First-principles data

Pd atom adsorbed on the Pd termination of Fe₂P-type Pd₂Si(11-20), bulk-terminated, minimum-surface-energy termination | DFT (r2SCAN) (remark: not checked against measurements; a lower path may exist; this ideal face wouldn't be stable in equilibrium; the crystal distorts easily, so it may depend on the cell) | magnitude of the imaginary frequency at the saddle point, across [001]: 0.9 THz